Simulation summary

When the reaction CHO2* + H2O → HCOOH + OH* at a full inhibitor layer of HCOOH (bound by HCOOH + OH* → CHO2* + H2O; 6.7 per nm²) on a-HfO₂ slab with 6.7 surface OH per nm² (1.19 nm² cell, gas at 10 Pa) is calculated with transition-state theory on ωB97M-V//r2SCAN+rVV10 (remark: r2SCAN+rVV10 missed its lab check on layers' densities and losses; one patch of a glass that a learned potential made; with estimated vibrations), the kB T² d ln k_des/dT for the gaseous product at 250 °C is 0.82 eV and the 250 °C desorption rate constant of the gaseous product, as log10(k/s⁻¹) is 10.7. We ran transition-state theory on ωB97M-V//r2SCAN+rVV10 on the reaction O-H* + NiCp2 → O-Ni(C5H5)* + CpH (NiCp2 = bis(cyclopentadienyl)nickel) on SiOCH model surface of methylated a-SiO₂ (2.8 Si-CH₃/nm², 1.4 OH/nm²) (1.45 nm² cell, gas at 10 Pa) (remark: not checked against measurements; one patch of a glass that a learned potential made; the slab may have a lower form) and found that its kB T² d ln k_des/dT for the gaseous product at 250 °C is 0.51 eV and its 250 °C desorption rate constant of the gaseous product, as log10(k/s⁻¹) is 11.9.